First-principles data

Q: What does r2SCAN meta-GGA give for an O vacancy holding one H in amorphous Ga-Zn oxide (Ga:Zn = 2:1) (charge -1, with H bonded to Ga at 1.64 Å, Ga at 1.73 Å, and 2.33 Å from the nearest O) (remark: a learned potential made the glass; this method's wavenumbers just missed their lab check)?
A: The highest harmonic vibrational frequency of H is 1743 cm-1 and the Bader charge of H is -0.45 e.

Task: estimate the r2SCAN meta-GGA result for a single H trapped at an O vacancy in amorphous In–Zn–O with an In:Zn cation ratio of 1:1 (q = +1, d(H–Zn) = 1.68, 1.73 Å, d(H–In) = 2.42 Å, nearest H···O = 2.99 Å) (remark: a learned potential made the glass; this method's wavenumbers just missed their lab check).
Answer: highest harmonic vibrational frequency of H 1457 cm-1 and Bader charge of H -0.44 e

Q: What does r2SCAN meta-GGA give for hydrogen interstitial (H_i) in amorphous In-Ga oxide with In:Ga = 3:1 (q = -1, d(H–In) = 1.77 Å, 2.37 Å, d$_{min}$(H···O) = 2.67 Å) (remark: a learned potential made the glass; this method's wavenumbers just missed their lab check)?
A: The highest harmonic vibrational frequency of H is 1637 cm-1 and the Bader charge of H is -0.40 e.

Q: What does r2SCAN meta-GGA give for an O vacancy holding one H in amorphous In-Ga-Zn oxide (In:Ga:Zn = 2:1:3) (charge +1, with H bonded to Ga at 1.58 Å, Zn at 2.05 Å, and 2.40 Å from the nearest O) (remark: a learned potential made the glass; this method's wavenumbers just missed their lab check)?
A: The highest harmonic vibrational frequency of H is 1776 cm-1 and the Bader charge of H is -0.45 e.

Q: What does r2SCAN meta-GGA give for an O vacancy occupied by a single H atom in amorphous In-Ga-Zn-O (In:Ga:Zn = 1:2:1) (H attached to both Zn (1.74 Å) and In (1.94 Å), 2.57 Å from the closest O, charge state q = +1) (remark: a learned potential made the glass; this method's wavenumbers just missed their lab check)?
A: The highest harmonic vibrational frequency of H is 1369 cm-1 and the Bader charge of H is -0.47 e.

Q: What does r2SCAN meta-GGA give for an O vacancy holding one H in amorphous InGaZnO4 (cooled at 3 K/ps) (charge +1, with H bonded to In at 1.85 Å, In at 2.04 Å, and 2.44 Å from the nearest O) (remark: a learned potential made the glass; this method's wavenumbers just missed their lab check)?
A: The highest harmonic vibrational frequency of H is 1494 cm-1 and the Bader charge of H is -0.46 e.

Q: What does r2SCAN meta-GGA give for H_i defect in amorphous In-Ga-Zn oxide, cation ratio In:Ga:Zn = 1:1:4 (charge state -1, H bonded to In (1.77 Å), closest O 2.45 Å away from H) (remark: a learned potential made the glass; this method's wavenumbers just missed their lab check)?
A: The highest harmonic vibrational frequency of H is 1594 cm-1 and the Bader charge of H is -0.41 e.

Task: estimate the r2SCAN meta-GGA result for hydrogen interstitial (H_i) in amorphous In-Ga oxide with In:Ga = 1:2 (q = -1, d(H–In) = 1.72 Å, 2.25 Å, d$_{min}$(H···O) = 2.40 Å) (remark: a learned potential made the glass; this method's wavenumbers just missed their lab check).
Answer: highest harmonic vibrational frequency of H 1810 cm-1 and Bader charge of H -0.34 e

Task: estimate the r2SCAN meta-GGA result for a single H trapped at an O vacancy in amorphous In–Zn–O with an In:Zn cation ratio of 1:2 (H attached to both In (1.84 Å) and Zn (1.87 Å), 2.45 Å from the closest O, charge state q = +1) (remark: a learned potential made the glass; this method's wavenumbers just missed their lab check).
Answer: highest harmonic vibrational frequency of H 1481 cm-1 and Bader charge of H -0.45 e

Q: What does r2SCAN meta-GGA give for hydrogen interstitial (H_i) in amorphous In-Ga oxide with In:Ga = 1:1 (H attached to both Ga (1.71 Å) and In (1.98 Å), 2.35 Å from the closest O, charge state q = -1) (remark: a learned potential made the glass; this method's wavenumbers just missed their lab check)?
A: The highest harmonic vibrational frequency of H is 1533 cm-1 and the Bader charge of H is -0.46 e.

Task: estimate the r2SCAN meta-GGA result for interstitial H in amorphous In-Ga oxide (In:Ga = 2:1) (charge -1, with H bonded to Ga at 1.57 Å, and 2.52 Å from the nearest O) (remark: a learned potential made the glass; this method's wavenumbers just missed their lab check).
Answer: highest harmonic vibrational frequency of H 1816 cm-1 and Bader charge of H -0.44 e

Q: What does r2SCAN meta-GGA give for an O vacancy holding one H in amorphous In-Ga-Zn oxide (In:Ga:Zn = 2:1:2) (charge +1, with H bonded to Zn at 1.87 Å, In at 1.97 Å, In at 2.18 Å, and 2.71 Å from the nearest O) (remark: a learned potential made the glass; this method's wavenumbers just missed their lab check)?
A: The highest harmonic vibrational frequency of H is 1194 cm-1 and the Bader charge of H is -0.48 e.

Task: estimate the r2SCAN meta-GGA result for an O vacancy occupied by a single H atom in amorphous In-Ga-Zn-O (In:Ga:Zn = 4:2:3) (charge state -1, H bonded to Ga (1.56 Å), closest O 2.94 Å away from H) (remark: a learned potential made the glass; this method's wavenumbers just missed their lab check).
Answer: highest harmonic vibrational frequency of H 1878 cm-1 and Bader charge of H -0.40 e

Task: estimate the r2SCAN meta-GGA result for a single H trapped at an O vacancy in amorphous In–Zn–O with an In:Zn cation ratio of 2:1 (q = +1, d(H–In) = 1.98 Å, 2.13 Å, d$_{min}$(H···O) = 2.60 Å) (remark: a learned potential made the glass; this method's wavenumbers just missed their lab check).
Answer: highest harmonic vibrational frequency of H 1174 cm-1 and Bader charge of H -0.50 e

Task: estimate the r2SCAN meta-GGA result for an O vacancy occupied by a single H atom in amorphous In-Ga-Zn-O (In:Ga:Zn = 3:1:1) (H attached to both Zn (1.66 Å) and In (2.01 Å), 2.66 Å from the closest O, charge state q = -1) (remark: a learned potential made the glass; this method's wavenumbers just missed their lab check).
Answer: highest harmonic vibrational frequency of H 1415 cm-1 and Bader charge of H -0.49 e

Q: What does r2SCAN meta-GGA give for a single H trapped at an O vacancy in amorphous Ga–Zn–O with an Ga:Zn cation ratio of 5:1 (q = +1, d(H–Ga) = 1.62 Å, 1.69 Å, d$_{min}$(H···O) = 2.39 Å) (remark: a learned potential made the glass; this method's wavenumbers just missed their lab check)?
A: The highest harmonic vibrational frequency of H is 1898 cm-1 and the Bader charge of H is -0.46 e.

Q: What does r2SCAN meta-GGA give for an O vacancy occupied by a single H atom in amorphous In-Ga-Zn-O (In:Ga:Zn = 3:1:2) (total charge +1, H lying 2.43 Å from the closest O and forming bonds of 1.77, 2.34 and 2.35 Å to In) (remark: a learned potential made the glass; this method's wavenumbers just missed their lab check)?
A: The highest harmonic vibrational frequency of H is 1658 cm-1 and the Bader charge of H is -0.45 e.

Task: estimate the r2SCAN meta-GGA result for H_i defect in amorphous In-Ga-Zn oxide, cation ratio In:Ga:Zn = 1:3:2 (q = -1, d(H–Zn) = 1.66 Å, 1.67 Å, d$_{min}$(H···O) = 2.57 Å) (remark: a learned potential made the glass; this method's wavenumbers just missed their lab check).
Answer: highest harmonic vibrational frequency of H 1707 cm-1 and Bader charge of H -0.43 e

Task: estimate the r2SCAN meta-GGA result for H_i defect in amorphous In-Ga-Zn oxide, cation ratio In:Ga:Zn = 4:1:1 (H attached to both Zn (1.64 Å) and In (1.86 Å), 2.44 Å from the closest O, charge state q = -1) (remark: a learned potential made the glass; this method's wavenumbers just missed their lab check).
Answer: highest harmonic vibrational frequency of H 1580 cm-1 and Bader charge of H -0.42 e

Task: estimate the r2SCAN meta-GGA result for an O vacancy occupied by a single H atom in amorphous In-Ga-Sn-O (In:Ga:Sn = 4:1:1) (H attached to both Ga (1.65 Å) and In (2.12 Å), 2.68 Å from the closest O, charge state q = +1) (remark: a learned potential made the glass; this method's wavenumbers just missed their lab check).
Answer: highest harmonic vibrational frequency of H 1546 cm-1 and Bader charge of H -0.46 e

Q: What does r2SCAN meta-GGA give for H_i defect in amorphous In-Ga-Zn oxide, cation ratio In:Ga:Zn = 5:1:3 (H attached to both Zn (1.68 Å) and In (1.89 Å), 2.40 Å from the closest O, charge state q = -1) (remark: a learned potential made the glass; this method's wavenumbers just missed their lab check)?
A: The highest harmonic vibrational frequency of H is 1501 cm-1 and the Bader charge of H is -0.42 e.

Task: estimate the r2SCAN meta-GGA result for H_i defect in amorphous In-Ga-Zn oxide, cation ratio In:Ga:Zn = 5:1:6 (q = -1, d(H–Zn) = 1.66 Å, 1.79 Å, d$_{min}$(H···O) = 2.59 Å) (remark: a learned potential made the glass; this method's wavenumbers just missed their lab check).
Answer: highest harmonic vibrational frequency of H 1462 cm-1 and Bader charge of H -0.44 e

Q: What does r2SCAN meta-GGA give for an O vacancy occupied by a single H atom in amorphous In-Ga-Zn-O (In:Ga:Zn = 2:1:1) (H attached to both Ga (1.61 Å) and Zn (1.85 Å), 2.78 Å from the closest O, charge state q = +1) (remark: a learned potential made the glass; this method's wavenumbers just missed their lab check)?
A: The highest harmonic vibrational frequency of H is 1710 cm-1 and the Bader charge of H is -0.43 e.

Task: estimate the r2SCAN meta-GGA result for hydrogen interstitial (H_i) in amorphous In-Zn oxide with In:Zn = 1:5 (total charge -1, H lying 2.52 Å from the closest O and forming bonds of 1.67, 1.73 and 1.93 Å to Zn) (remark: a learned potential made the glass; this method's wavenumbers just missed their lab check).
Answer: highest harmonic vibrational frequency of H 1461 cm-1 and Bader charge of H -0.44 e

Task: estimate the r2SCAN meta-GGA result for a single H trapped at an O vacancy in amorphous In–Ga–O with an In:Ga cation ratio of 1:5 (H attached to both Ga (1.56 Å) and In (2.29 Å), 2.69 Å from the closest O, charge state q = +1) (remark: a learned potential made the glass; this method's wavenumbers just missed their lab check).
Answer: highest harmonic vibrational frequency of H 1908 cm-1 and Bader charge of H -0.40 e

Q: What does r2SCAN meta-GGA give for a single H trapped at an O vacancy in amorphous In–Zn–O with an In:Zn cation ratio of 5:1 (q = -1, d(H–In) = 1.73 Å, 2.19 Å, d$_{min}$(H···O) = 2.33 Å) (remark: a learned potential made the glass; this method's wavenumbers just missed their lab check)?
A: The highest harmonic vibrational frequency of H is 1765 cm-1 and the Bader charge of H is -0.40 e.

Task: estimate the r2SCAN meta-GGA result for H_i defect in amorphous In-Ga-Zn oxide, cation ratio In:Ga:Zn = 2:3:1 (H attached to both Ga (1.63 Å) and In (1.96 Å), 2.59 Å from the closest O, charge state q = -1) (remark: a learned potential made the glass; this method's wavenumbers just missed their lab check).
Answer: highest harmonic vibrational frequency of H 1715 cm-1 and Bader charge of H -0.45 e

Task: estimate the r2SCAN meta-GGA result for an O vacancy occupied by a single H atom in amorphous In-Ga-Zn-O (In:Ga:Zn = 1:4:1) (H attached to both Ga (1.57 Å) and Zn (2.23 Å), 2.60 Å from the closest O, charge state q = -1) (remark: a learned potential made the glass; this method's wavenumbers just missed their lab check).
Answer: highest harmonic vibrational frequency of H 1848 cm-1 and Bader charge of H -0.44 e

Task: estimate the r2SCAN meta-GGA result for an O vacancy occupied by a single H atom in amorphous In-Ga-Zn-O (In:Ga:Zn = 1:3:6) (H attached to both Zn (1.62 Å) and Ga (1.88 Å), 2.55 Å from the closest O, charge state q = -1) (remark: a learned potential made the glass; this method's wavenumbers just missed their lab check).
Answer: highest harmonic vibrational frequency of H 1679 cm-1 and Bader charge of H -0.47 e

Q: What does r2SCAN meta-GGA give for V_O containing one H in a-In$_2$O$_3$ (q = -1, d(H–In) = 1.92 Å, 1.93 Å, d$_{min}$(H···O) = 2.41 Å) (remark: a learned potential made the glass; this method's wavenumbers just missed their lab check)?
A: The highest harmonic vibrational frequency of H is 1340 cm-1 and the Bader charge of H is -0.46 e.

Task: estimate the r2SCAN meta-GGA result for H_i defect in amorphous In-Ga-Zn oxide, cation ratio In:Ga:Zn = 1:1:2 (H attached to both Zn (1.68 Å) and Ga (1.70 Å), 2.47 Å from the closest O, charge state q = -1) (remark: a learned potential made the glass; this method's wavenumbers just missed their lab check).
Answer: highest harmonic vibrational frequency of H 1497 cm-1 and Bader charge of H -0.43 e

Task: estimate the r2SCAN meta-GGA result for H_i defect in amorphous In-Ga-Zn oxide, cation ratio In:Ga:Zn = 3:2:1 (q = -1, d(H–Zn) = 1.70 Å, 1.82 Å, d$_{min}$(H···O) = 2.56 Å) (remark: a learned potential made the glass; this method's wavenumbers just missed their lab check).
Answer: highest harmonic vibrational frequency of H 1443 cm-1 and Bader charge of H -0.46 e